crystal, symmetry, case, method, remark, result, measured
tetragonal intermetallic TiRhCu2, I4/mmm, "(100) slab, thickness t = 5.3 Å", PBEsol, -, electronic density of states near the Fermi level (within about 0.2 eV) 0.786 states/eV per atom, -
orthorhombic barium zinc oxide, Pna2_1, "(010) slab, thickness t = 7.3 Å", r²SCAN+D3(BJ), -, electron affinity 1.60 eV, -
cubic intermetallic ScRu2Bi, Fm-3m, "(110) slab, thickness t = 4.5 Å", r2SCAN, -, electronic density of states near the Fermi level (within about 0.2 eV) 0.788 states/eV per atom, -
tetragonal lanthanum copper gallium germanide (La2Cu3GaGe4), P-4m2, "neutral antisite Cu on the Ge sublattice (Cu_{Ge}) (site 1 of 3), 30-atom supercell", HSE06, -, electronic density of states near the Fermi level (within about 0.4 eV) 0.238 states/eV per atom, -
rhombohedral intermetallic BaRh2Zn, R-3m, "(10-10) slab, thickness t = 7.7 Å", PBEsol, -, surface energy γ 1.35 J/m², -
indium(II) sulfide, -, "Sn at the In position (Sn_{In}) in a sheet, substituted fraction x = 1/18", HSE12s, -, electron affinity 4.52 eV, -
rhombohedral InSbTe2, R-3m, -, SCAN+rVV10, doubtful: it includes the strain energy of another functional's geometry, ΔE_f -0.17 eV atom⁻¹, -
rhombohedral Rb2KCu3AsP, R3m, -, r2SCAN, -, bulk modulus K 26 GPa, -
MnFe4Al3, P4/mmm, -, PET-OMat-S (machine-learned potential), -, lowest zone-center optical phonon frequency (negative if imaginary) 125.8 cm-1, -
Pd, Fm-3m, "(311) surface, 8.2 Å film", r2SCAN, -, surface energy γ 1.81 J/m², "Pd (fcc, Fm-3m): mean surface energy 2.1 J/m²"
TiCu2Al, Fm-3m, "(110) surface, 6.3 Å film", r2SCAN, -, electronic density of states near the Fermi level (within about 0.2 eV) 0.794 states/eV per atom, -
zirconium monotelluride, -, "neutral vacant Te site (Vac_{Te}) in a sheet, 36-site supercell, μ_Zr at the Zr-rich limit", r²SCAN+D3(BJ)-ATM, doubtful: it includes the strain energy of another functional's geometry, E_form 1.13 eV, -
orthorhombic Mg2ZnS2Se, Cmc2_1, "(110) slab, thickness t = 18.0 Å", vdW-DF-cx, -, electron affinity 3.39 eV, -
orthorhombic perovskite YGaO3, -, "(001) slab, thickness t = 10.5 Å", GAM, doubtful: it includes the strain energy of another functional's geometry, surface energy γ 1.16 J/m², -
LiInSi2O6, C2/c, "(001) surface, 10.1 Å film", LDA, doubtful: it includes the strain energy of another functional's geometry, surface energy γ 1.51 J/m², -
orthorhombic intermetallic TiTaMo2, Cmcm, -, PET-OMAD-S (machine-learned potential), -, lowest zone-center optical phonon frequency (negative if imaginary) 121.3 cm-1, -
tetragonal tin telluride (SnTe3), P4/nmm, "(100) slab, thickness t = 4.4 Å", PBEsol+D3, -, theoretical electronic band gap 0.00 eV, -
tetragonal magnesium rhodium palladium boride (MgRh2PdB), P4/mmm, "neutral antisite Pd on the Rh sublattice (Pd_{Rh}), 30-atom supercell", HSE06, -, electronic density of states near the Fermi level (within about 0.4 eV) 0.554 states/eV per atom, -
tetragonal perovskite strontium hafnium oxide, -, "W at the Hf position (W_{Hf}), substituted fraction x = 1/6", optB88-vdW, "doubtful: the moment doesn't fit the electron count, so bands are partly filled on this k-mesh", theoretical largest energy gap near the Fermi level 2.470 eV; theoretical electronic gap between occupied and empty levels 0.000 eV, "undoped SrHfO3 (cubic perovskite, Pm-3m): band gap 6.1 eV"
Mg2Sc3Hf, P4/mmm, "neutral Sc interstitial, 24-atom cell, from the pure elements", r2SCAN, doubtful, E_form 3.22 eV, -
Ba3Au2Zn2P4, P-3m1, "neutral Ba vacancy (next to 6 Au and 6 P), 33-atom cell", r2SCAN, -, electronic density of states near the Fermi level (within about 0.4 eV) 0.119 states/eV per atom, -
BeCd4S5, I-4, -, r2SCAN, -, elastic stiffness constant C33 87.76 GPa; elastic stiffness constant C44 32.41 GPa; Poisson's ratio from the Hill-averaged bulk and shear moduli 0.346; aggregate compressional wave velocity V_P 4.648 km/s; transverse sound velocity v_t of the polycrystalline aggregate 2.257 km/s; Debye temperature from elastic constants 266.6 K, -
CsBeF3, P212121, -, PBEsol, -, lattice parameter along the a axis 4.778 Å; lattice constant b 5.987 Å; c 12.93 Å; ρ 3.572 g/cm3; mean nearest-neighbour (NN) spacing 1.816 Å; minimum interatomic distance 1.520 Å, -
rhombohedral Eu2PBr, R-3m, "(11-20) slab, thickness t = 6.3 Å", PBEsol, -, mean nearest-neighbour (NN) spacing 2.880 Å; geometric slab thickness excluding atomic radii 4.154 Å; minimum interatomic distance 2.799 Å, -